Calculated properties

formula & case & method & remark & adsorption energy, defined as E(adsorbate/surface) − E(surface) − E(free adsorbate) [eV] \\
\hline
fluorinated α-Al$_2$O$_3$(1$\bar{1}$02) (8.2 nm⁻² terminal F, 8.2 nm⁻² bridging F) with adsorbed O$_3$ & non-dissociative adsorption, θ = 0.82 nm⁻² & r2SCAN+rVV10 in VASP & not checked against measurements; the surface is metastable, as it has a lower form; a bond of the surface opens & -0.99 \\